First-principles data

compound	space group	theory	result
La2Ru2Al	Immm	r²SCAN	colour CIELAB (L*) 78; colour CIELAB (a*) 1; colour CIELAB (b*) -4; colour CIELAB (C*) 5
MnRhPdIn	I-4m2	r²SCAN	volume 16 Å³/atom
Sc4Ga2CN	P-3m1	r²SCAN	elastic constant (C11) 209 GPa; elastic constant (C12) 61.9 GPa; elastic constant (C13) 49.1 GPa; elastic constant (C33) 213 GPa; elastic constant (C44) 67.7 GPa; elastic constant (C14) -1.9 GPa
Ni5Ga2Al	Cmmm	r²SCAN	volume 11 Å³/atom